Calculated properties

r2SCAN meta-GGA run on Ca2As [I4/mmm], (101) surface finished: surface formation energy = 0.63 J m⁻²
r2SCAN meta-GGA run on La3Rh2In3 [P-62m] finished: crystal density = 7.82 g/cm^3, energy relative to competing phases = 75 meV per atom, atomization energy per atom = 4.45 eV per atom, DOS(EF) = 0.67 per eV per atom